Simulation summary

Al3CuPt in P3m1 was studied in PET-OMAD-S (machine-learned potential), where its C44 equals 58.55 GPa, its νH equals 0.280, its isotropic aggregate VP equals 5.240 km s⁻¹, its isotropic aggregate VS equals 2.899 km s⁻¹ and its Debye temperature from elastic wave velocities equals 387.3 K. Within r2SCAN, LuMgNO in P4/mmm is found to have a C44 of 140.2 GPa, a νH of 0.189, an isotropic aggregate VP of 6.604 km s⁻¹, an isotropic aggregate VS of 4.092 km s⁻¹ and a Debye temperature from elastic wave velocities of 588.8 K.